DFT results

ordered InAs$_{0.25}$P$_{0.75}$ (Amm2, orthorhombic) / G₀W₀@r2SCAN (with r2SCAN's spin-orbit coupling added) / calculated direct QP gap (G₀W₀+SOC): 1.07 eV / calculated minimum direct gap minus fundamental gap from G0W0 with spin-orbit coupling: 0.00 eV